Simulation summary

LDA gives LaMo2Si2N (space group I4/mmm) a V/N of 16.2 Å³/atom.
optB88-vdW predicts that Na2LaBiSeS3 (space group Pm) has a V/N of 25.9 Å³/atom.
r²SCAN gives Li$_2$TlBiI$_4$Br$_2$ (space group P1, No. 1) a V/N of 38.2 Å³/atom.
r²SCAN predicts that CsRbHg$_2$Bi$_2$ (space group P4mm, No. 99) has a V/N of 39.2 Å³/atom.
PBEsol predicts that ordered Mg$_{0.75}$Zn$_{0.25}$O (space group I-42m, No. 121) has a V/N of 11.9 Å³/atom.
LDA gives Ba$_2$Zn (space group Amm2, No. 38) a V/N of 38.6 Å³/atom.
LDA predicts that AlBNP (space group Pmm2, No. 25) (-2% (010) biaxial strain) has a V/N of 10.7 Å³/atom.
r²SCAN+SOC gives V$_3$W$_2$ (space group Fmmm, No. 69) a V/N of 14.2 Å³/atom.